DFT results

L12 Pd3Fe (space group Pm-3m)
functional: LDA (VWN)
total magnetic moment per atom: 1.08 μ_B/atom
experiment: saturation moment per atom = 0.975 μB (Cu3Au type (L1_2))

PtNi2 (space group Immm, #71), (100) slab, slab thickness = 6.7 Å
functional: vdW-DF-C09
total magnetic moment per atom: 0.61 μ_B/atom

Rh2CoNiAl4 (space group P4/mmm, #123)
functional: GGA-PBEsol
total magnetic moment per atom: 0.02 μ_B/atom

Pd5Ni (space group P-3m1)
functional: WC
total magnetic moment per atom: 0.39 μ_B/atom

MnBi2Te4 (space group R-3m, #166)
functional: r2SCAN+rVV10
total magnetic moment per atom: 0.71 μ_B/atom

B20 MnSi (space group P213), (001) surface, 4.5 Å film
functional: DFT-LDA
total magnetic moment per atom: 1.16 μ_B/atom

MnNbAs2 (space group P-3m1), (11-20) surface, 6.8 Å film
functional: PW91
total magnetic moment per atom: 0.86 μ_B/atom

RuMnO4 (space group Cmmm, #65)
functional: GGA-PBE
remark: doubtful
total magnetic moment per atom: 0.24 μ_B/atom

Co (cobalt metal), (0001) slab, about 12 Å thick, with copper in place of the outermost cobalt
functional: DFT-LDA
total magnetic moment per atom: 1.05 μ_B/atom

Ni, (001) film, about 9 Å thick
functional: GGA-PBEsol
total magnetic moment per atom: 0.67 μ_B/atom

CrTi3ZrN5 (space group I4mm, #107), (110) slab, slab thickness = 8.6 Å
functional: GGA-PBEsol
total magnetic moment per atom: 0.26 μ_B/atom

Nb3VO8 (space group Immm, #71)
functional: r²SCAN
total magnetic moment per atom: 0.33 μ_B/atom

L21 Co2CrSi, (110) slab, slab thickness = 6.0 Å
functional: GGA-PBE
total magnetic moment per atom: 0.54 μ_B/atom

VCrSe2 (space group P-3m1, #164)
functional: vdW-DF-cx
remark: not the ground state
total magnetic moment per atom: 1.31 μ_B/atom

BaMnAu2 (space group P4/mmm, #123)
functional: RPBE
total magnetic moment per atom: 1.06 μ_B/atom

MnPtSb (space group F-43m, #216), (110) slab, slab thickness = 8.8 Å
functional: r2SCAN+rVV10
total magnetic moment per atom: 1.38 μ_B/atom